At the r2SCAN meta-GGA level, BiHRbY in R3m shows a VRH shear modulus G of 6.63 GPa, a Young's modulus E in the Hill approximation of 17.63 GPa, a C11 of 28.63 GPa, a C12 of 16.00 GPa and a C13 of 10.08 GPa. According to PET-OMat-S (machine-learned potential), Co5Cr in P-62m has a VRH shear modulus G of 109.2 GPa, a Young's modulus E in the Hill approximation of 261.1 GPa, a C11 of 306.6 GPa, a C12 of 87.48 GPa, a C13 of 44.84 GPa and a C33 of 319.5 GPa. According to PET-OMat-S (machine-learned potential), CGa2V6 in P4/mmm has a VRH shear modulus G of 64.62 GPa, a Young's modulus E in the Hill approximation of 172.7 GPa, a C11 of 266.5 GPa, a C12 of 122.1 GPa, a C13 of 139.3 GPa and a C33 of 246.0 GPa. According to MACE-MPA-0 (machine-learned potential), RhCu3Al3 in R3m has a VRH shear modulus G of 47.91 GPa, a Young's modulus E in the Hill approximation of 126.5 GPa, a C11 of 167.2 GPa, a C12 of 83.39 GPa, a C13 of 82.58 GPa and a C33 of 233.9 GPa. According to MACE-MPA-0 (machine-learned potential), CoGe2Ir in P21 has a VRH shear modulus G of 54.27 GPa, a Young's modulus E in the Hill approximation of 142.1 GPa, a ν_VRH of 0.309, a v_L (polycrystal) of 4.066 km/s, a polycrystalline shear wave velocity of 2.139 km/s and an elastic Debye temperature θ_D of 296.3 K. At the optPBE-vdW level, cobalt metaphosphate (CoP2O6) in P-31m (remark: not the ground state) shows a VRH shear modulus G of 103.0 GPa, a Young's modulus E in the Hill approximation of 260.5 GPa, a C11 of 462.1 GPa, a C12 of 167.9 GPa, a C13 of 69.84 GPa and a C33 of 242.3 GPa. At the r2SCAN meta-GGA level, Cs5AuO2Se in P4/mmm shows a VRH shear modulus G of 8.51 GPa, a Young's modulus E in the Hill approximation of 22.56 GPa, a C11 of 37.45 GPa, a C12 of 8.48 GPa and a C13 of 13.93 GPa. At the r2SCAN+rVV10 level, germanium dibromide (GeBr2) in P-3m1 shows a VRH shear modulus G of 10.48 GPa, a Young's modulus E in the Hill approximation of 26.66 GPa, a C11 of 47.85 GPa, a C12 of 13.98 GPa and a C13 of 10.03 GPa.